First-principles data

| Crystal | Space group | System | Functional | Remark | S (600 K, doping 1e+18 cm⁻³) [uV/K] | S (600 K, doping 1e+19 cm⁻³) [uV/K] | S (600 K, doping 1e+20 cm⁻³) [uV/K] | S (600 K, doping 1e+21 cm⁻³) [uV/K] |
|---|---|---|---|---|---|---|---|---|
| Ba3CaGe2O6 | P-3m1 | holes | r²SCAN + spin-orbit coupling | - | 610 | 412 | 223 | 80 |
| NaYS2 | R-3m | holes | r²SCAN + spin-orbit coupling | - | 719 | 521 | 329 | 156 |
| Y11Nb3O24 | P1 | holes | r²SCAN + spin-orbit coupling | The holes are so heavy that they may hop rather than move in bands, which the calculation assumes | 781 | 582 | 384 | 182 |
| orthorhombic Be$_2$Rb$_2$Si$_2$O$_7$ | No. 34 | hole carriers | r²SCAN + spin-orbit coupling | - | 759 | 560 | 364 | 178 |
| triclinic V$_2$ZnO$_6$ | No. 2 | hole carriers | r²SCAN + spin-orbit coupling | - | 785 | 587 | 389 | 194 |
| orthorhombic MnCsO$_4$ | No. 62 | n-type carriers | HSE06 + spin-orbit coupling | The electrons are so heavy that they may hop rather than move in bands, which the calculation assumes | -826 | -628 | -430 | -232 |
| epsilon-GaSe | - | n-type carriers | r²SCAN + spin-orbit coupling | - | -617 | -421 | -237 | -88 |
| monoclinic BiAsSe$_3$ | No. 11 | hole carriers | HSE06 + spin-orbit coupling | - | 146 | 302 | 157 | 65 |